| crystal | space group | system | functional | density of states within about 0.2 eV of the Fermi level [states/eV per atom] |
|---|---|---|---|---|
| Cr2In | I4/mmm | (110) surface, 8.5 Å film | r2SCAN meta-GGA | 0.602 |
| CGeSi$_{2}$ | P3m1, no. 156 | - | GGA-PBEsol | 0.250 |